Simulation summary

| formula | case | method | remark | result |
|---|---|---|---|---|
| 3C-silicon carbide | C-site N (N_C), charge +1, no free-carrier scattering, 1e20 defects/cm³ | PBEsol (partly with r2SCAN force constants) + T-matrix and Boltzmann transport | the same calculation in r2SCAN missed its lab check on dopants that give free carriers; the defect's scattering is probably a little low; the change in the bonds probably reaches beyond the atoms calculated | κ_lat(200 K) 866 W m-1 K-1; κ_lat(400 K) 313 W m-1 K-1; κ_lat(600 K) 189 W m-1 K-1 |
| hydroxyl-covered (-111) face of monoclinic-phase HfO2 with 2.3 singly coordinated and 2.3 bridging OH species per nm² | reaction O-H* + Hf(NMe2)4 → O-Hf(NMe2)3* + HNMe2 (Hf(NMe2)4 = tetrakis(dimethylamido)hafnium), 1.31 nm² cell, gas at 10 Pa | transition-state theory on optB88-vdW//r2SCAN+rVV10 | r2SCAN+rVV10 missed its lab check on sticking probabilities | log10 of the net rate per site in s⁻¹ at 150 °C, ignoring competing reactions 4.1; log10 of the net rate per site in s⁻¹ at 250 °C, ignoring competing reactions 4.1; log10 of the net rate per site in s⁻¹ at 350 °C, ignoring competing reactions 4.0; log10 of the net rate per site in s⁻¹ at 450 °C, ignoring competing reactions 4.0 |